Calculated properties

Within a learned potential, harmonic, on a structure that the potential relaxed and DFT didn't, AgCuHgSnS$_{4}$ (I-4) is found to have a minimum optical mode frequency at Γ from a machine-learning force field (MLFF, imaginary modes negative) of 30 1/cm, a MLIP highest zone-center phonon frequency without the non-analytical correction of 359 1/cm, a lowest vibrational wavenumber among modes that double the unit cell (machine-learned force field, negative when imaginary) of 29 1/cm, an imaginary soft-mode frequency from an ML potential (most negative value, 0 if none) of 0 1/cm, a highest phonon wavenumber calculated with a machine-learning force field of 369 1/cm and a ⟨ω$_{ph}$⟩ (ML potential) of 180 1/cm. Within a learned potential, harmonic, on a structure that the potential relaxed and DFT didn't, Mg$_{2}$GaSbN$_{4}$ (Pc) is found to have a minimum optical mode frequency at Γ from a machine-learning force field (MLFF, imaginary modes negative) of 132 1/cm, a MLIP highest zone-center phonon frequency without the non-analytical correction of 744 1/cm, a lowest vibrational wavenumber among modes that double the unit cell (machine-learned force field, negative when imaginary) of 98 1/cm, an imaginary soft-mode frequency from an ML potential (most negative value, 0 if none) of 0 1/cm, a highest phonon wavenumber calculated with a machine-learning force field of 807 1/cm and a ⟨ω$_{ph}$⟩ (ML potential) of 419 1/cm. Within a learned potential, harmonic, on a structure that the potential relaxed and DFT didn't, ordered ZrSe$_{1.5}$S$_{1.5}$ (Pm) is found to have a minimum optical mode frequency at Γ from a machine-learning force field (MLFF, imaginary modes negative) of 46 1/cm, a MLIP highest zone-center phonon frequency without the non-analytical correction of 433 1/cm, a lowest vibrational wavenumber among modes that double the unit cell (machine-learned force field, negative when imaginary) of 15 1/cm, an imaginary soft-mode frequency from an ML potential (most negative value, 0 if none) of 0 1/cm, a highest phonon wavenumber calculated with a machine-learning force field of 445 1/cm and a ⟨ω$_{ph}$⟩ (ML potential) of 202 1/cm. schafarzikite-type NiSb$_{2}$O$_{4}$ was studied in a learned potential, harmonic, on a structure that the potential relaxed and DFT didn't, where its minimum optical mode frequency at Γ from a machine-learning force field (MLFF, imaginary modes negative) equals 48 1/cm, its MLIP highest zone-center phonon frequency without the non-analytical correction equals 766 1/cm, its lowest vibrational wavenumber among modes that double the unit cell (machine-learned force field, negative when imaginary) equals 25 1/cm, its imaginary soft-mode frequency from an ML potential (most negative value, 0 if none) equals 0 1/cm, its highest phonon wavenumber calculated with a machine-learning force field equals 766 1/cm and its ⟨ω$_{ph}$⟩ (ML potential) equals 332 1/cm.